[ωB97M-V//PBE0-D3(BJ)] the gas-phase reaction Sr(OtBu)2 → Sr(OtBu) + OtBu (remark: not checked against measurements): bond-breaking enthalpy at 298 K = 390.8 kJ/mol, ΔrG (298 K, 1 bar) = 347 kJ/mol, ΔrG (500 K, 1 bar) = 314 kJ/mol, ΔrG (700 K, 1 bar) = 280 kJ/mol
[ωB97M-V//PBE0-D3(BJ)] the gas-phase reaction GaMe2(iPr-amd) → GaMe2 + iPr-amd, iPr-amd: N,N'-diisopropylacetamidinato (remark: not checked against measurements): bond-breaking enthalpy at 298 K = 414.1 kJ/mol, ΔrG (298 K, 1 bar) = 355 kJ/mol, ΔrG (500 K, 1 bar) = 313 kJ/mol, ΔrG (700 K, 1 bar) = 271 kJ/mol
[r2SCAN-D4//PBE0-D3(BJ)] gas-phase reaction MoCl5(CO) → MoCl5 + CO (remark: this method missed its lab check): bond-breaking enthalpy at 298 K = 35.0 kJ/mol
[CCSD(T)//PBE0-D3(BJ)] gas-phase reaction W(SiMe3)Cl5 → WCl5 + SiMe3 (remark: not checked against measurements; spin-orbit coupling is treated only roughly): bond-breaking enthalpy at 298 K = 145.8 kJ/mol
[ωB97M-V//PBE0-D3(BJ)] gas-phase reaction RhCp(CO)(N2) → RhCp(CO) + N2 (remark: not checked against measurements; a ground state's spin is unsure): bond-breaking enthalpy at 298 K = 93.6 kJ/mol, ΔrG (298 K, 1 bar) = 49 kJ/mol, ΔrG (500 K, 1 bar) = 18 kJ/mol, ΔrG (700 K, 1 bar) = -12 kJ/mol
[CCSD(T)//PBE0-D3(BJ)] gas-phase reaction BF(OH)2 → BF(OH) + OH (remark: not checked against measurements): bond-breaking enthalpy at 298 K = 618.5 kJ/mol
[CCSD(T)//PBE0-D3(BJ)] gas-phase reaction MgCp2(OMe2) → MgCp2 + Me2O (remark: not checked against measurements): bond-breaking enthalpy at 298 K = 21.8 kJ/mol
[r2SCAN-D4//PBE0-D3(BJ)] the gas-phase reaction YCp2(NMe2) → YCp2 + NMe2 (remark: not checked against measurements): bond-breaking enthalpy at 298 K = 332.7 kJ/mol